First-principles data

formula, symmetry, system, method, trapping energy [eV], level above valence band [eV], distortion energy [eV], hopping barrier [eV]
CaAl2SiO6, Cc, self-trapped hole polaron, DFT-r2SCAN, 1.09, 2.46, 1.37, 0.36